DFT results

With rev-vdW-DF2, we obtain for Lu4SnSiS2 in I-4m2 a density of states within about 0.2 eV of the Fermi energy of 0.228 states/eV per atom.
With DFT (r2SCAN), we obtain for tetragonal AlPt$_{4}$Ti$_{5}$ in P4/mmm, tetragonal a density of states within about 0.2 eV of the Fermi energy of 1.063 states/eV per atom.
With r2SCAN+SOC, we obtain for tetragonal YGe$_{2}$ in I4$_{1}$/amd, tetragonal (lattice parameters set to YSi$_{2}$ values) a density of states within about 0.2 eV of the Fermi energy of 0.350 states/eV per atom.
With DFT (r2SCAN), we obtain for MoIr2Co in Ama2 (+3% uniaxial strain along [100], other dimensions held) a density of states within about 0.2 eV of the Fermi energy of 0.552 states/eV per atom, a spin polarization near E$_{F}$ of 1.92 %, a maximum atom-resolved spin moment of 1.660 μ_B, a strain energy of 20.63 meV/atom and a stress along the uniaxial loading direction (positive for tension) of 15.65 GPa.
Calculations on LaY2Co4In2 in C2/m with DFT (PBEsol) (remark: doubtful: the average over energy may be far from the value at the Fermi level itself, and can even change the other way) yield a density of states within about 0.2 eV of the Fermi energy of 0.934 states/eV per atom.
With SOGGA, we obtain for mitrofanovite Pt$_{3}$Te$_{4}$ in R$\bar{3}$m, rhombohedral (at 0.5 GPa) a density of states within about 0.2 eV of the Fermi energy of 0.313 states/eV per atom.
With BLYP, we obtain for monoclinic NiCoSi$_{2}$ in P2$_{1}$, monoclinic ((010) in-plane biaxial strain of +1.2%) (remark: doubtful: the average over energy may be far from the value at the Fermi level itself, and can even change the other way) a density of states within about 0.2 eV of the Fermi energy of 0.402 states/eV per atom.
With optB88-vdW, we obtain for orthorhombic NbHf$_{3}$CN$_{2}$ in Imm2, orthorhombic (uniaxial strain ∥ [001]: +1%, transverse dimensions constant) a density of states within about 0.2 eV of the Fermi energy of 0.441 states/eV per atom.